Computed values

TlTa3O6(SeO3)2 (space group P-3m1) / r²SCAN / formation enthalpy: -2.2 eV atom⁻¹
CH3CsN2O (space group P2_12_12_1) / r2SCAN+rVV10 / formation enthalpy: -0.8 eV atom⁻¹
K2AcRhO5 (space group Immm) / r²SCAN / formation enthalpy: -1.9 eV atom⁻¹
V2MnNi9 (space group P4/mmm) / r²SCAN / formation enthalpy: -0.2 eV atom⁻¹
Tl2InGaBr4 (space group P2/m) / r2SCAN+rVV10 / formation enthalpy: -0.7 eV atom⁻¹
La2PtTe (space group R3m) / r2SCAN+rVV10 / formation enthalpy: -1.5 eV atom⁻¹
AgScS2 (space group R3m) / r²SCAN / formation enthalpy: -1.4 eV atom⁻¹
Mn3O2F6 (space group Pc) / r2SCAN+U / formation enthalpy: -2.5 eV atom⁻¹
Rb2SrNpTe4 (space group P2/m) / r2SCAN+rVV10 / formation enthalpy: -1.4 eV atom⁻¹
TaNb5Mo6 (space group Immm) / r²SCAN / formation enthalpy: -0.1 eV atom⁻¹
Zr2Co2In (space group Cmmm) / r²SCAN / formation enthalpy: -0.3 eV atom⁻¹
K2MoO3(C2O4)·H2O (space group P2_1/c) / r2SCAN+U+rVV10 / formation enthalpy: -1.7 eV atom⁻¹
Ca3EuN2I2 (space group Pm) / r²SCAN / formation enthalpy: -1.4 eV atom⁻¹
Mn3Fe3(PO4)4 (space group P2_1) / r2SCAN+U / formation enthalpy: -2.3 eV atom⁻¹
AgIn2Ga (space group P4/mmm) / r²SCAN / formation enthalpy: 0.1 eV atom⁻¹
C14H12CdN6O6 (space group P2_1/c) / r2SCAN+rVV10 / formation enthalpy: -0.3 eV atom⁻¹
K6RaBr8 (space group Fm-3m) / r2SCAN+rVV10 / formation enthalpy: -2.0 eV atom⁻¹
ErCr6Ge6 (space group Amm2) / r²SCAN / formation enthalpy: -0.2 eV atom⁻¹
ScRh4Si2 (space group Pnma) / r²SCAN / formation enthalpy: -1.0 eV atom⁻¹
Sr2MnPaS6 (space group P2_1/c) / r²SCAN / formation enthalpy: -1.8 eV atom⁻¹
ZnAlPS (space group R3m) / r²SCAN / formation enthalpy: -0.9 eV atom⁻¹
CeCu2NpO2S2 (space group P4mm) / r²SCAN / formation enthalpy: -2.1 eV atom⁻¹
SrMg2Zn4 (space group I4/mmm) / r²SCAN / formation enthalpy: -0.2 eV atom⁻¹
Na4U3ZrN8 (space group R-3m) / r²SCAN / formation enthalpy: -1.3 eV atom⁻¹